Calculated properties

r2SCAN on r2SCAN+rVV10 geometries gives a free-standing (-111) slab of monoclinic (P21/c) HfO2 with 6 cation layers (1 substitutional Ca (surface-layer Hf site) and 1 V_O per 44 Å² supercell, clean slab) (remark: the same calculation in r2SCAN+rVV10 missed its lab check) a segregation energy from the film's middle (negative if favorable) of -2.255 eV per Ca.